Computed values

According to a learned potential, in random cells that it relaxed and DFT didn't, CuZn2AlSe4 in I-42m (pair: Cu Zn) has an ordering energy from a machine-learning potential, with cells relaxed by the potential rather than by DFT of 22 meV per atom.
At the a learned potential, in random cells that it relaxed and DFT didn't level, Cu4AgZn5 in P4/mmm (pair: Ag Cu) shows an ordering energy from a machine-learning potential, with cells relaxed by the potential rather than by DFT of 11 meV per atom.
At the a learned potential, in random cells that it relaxed and DFT didn't level, Sr4BiV6MoO22 in P1 (pair: Mo V) shows an ordering energy from a machine-learning potential, with cells relaxed by the potential rather than by DFT of 1 meV per atom.
According to a learned potential, in random cells that it relaxed and DFT didn't, Ag2BeGeSe4 in I-4 (pair: Be Ge) has an ordering energy from a machine-learning potential, with cells relaxed by the potential rather than by DFT of 52 meV per atom.
At the a learned potential, in random cells that it relaxed and DFT didn't level, AgMg2AlSe4 in I-42m (pair: Ag Mg) shows an ordering energy from a machine-learning potential, with cells relaxed by the potential rather than by DFT of 33 meV per atom.
According to a learned potential, in random cells that it relaxed and DFT didn't, Pd2ZrIn in Fm-3m (pair: In Zr) has an ordering energy from a machine-learning potential, with cells relaxed by the potential rather than by DFT of 129 meV per atom.
At the a learned potential, in random cells that it relaxed and DFT didn't level, TiAu2 in I4/mmm (pair: Au Ti) shows an ordering energy from a machine-learning potential, with cells relaxed by the potential rather than by DFT of 221 meV per atom.
According to a learned potential, in random cells that it relaxed and DFT didn't, Ga2GeTe in I-42d (pair: Ge Te) has an ordering energy from a machine-learning potential, with cells relaxed by the potential rather than by DFT of 56 meV per atom.
According to a learned potential, in random cells that it relaxed and DFT didn't, ZnInGaO4 in R3m (pair: Ga Zn) has an ordering energy from a machine-learning potential, with cells relaxed by the potential rather than by DFT of 0.0 meV per atom.
According to a learned potential, in random cells that it relaxed and DFT didn't, Pt2Ga2Al in P-3m1 (pair: Al Ga) has an ordering energy from a machine-learning potential, with cells relaxed by the potential rather than by DFT of 4 meV per atom.
At the a learned potential, in random cells that it relaxed and DFT didn't level, chalcopyrite MgSnSb2 (pair: Mg Sn) shows an ordering energy from a machine-learning potential, with cells relaxed by the potential rather than by DFT of 58 meV per atom.
At the a learned potential, in random cells that it relaxed and DFT didn't level, zinc blende SnGe shows an ordering energy from a machine-learning potential, with cells relaxed by the potential rather than by DFT of 30 meV per atom.
At the a learned potential, in random cells that it relaxed and DFT didn't level, CuPd5Se8 in F-43m (pair: Cu Pd) shows an ordering energy from a machine-learning potential, with cells relaxed by the potential rather than by DFT of 34 meV per atom.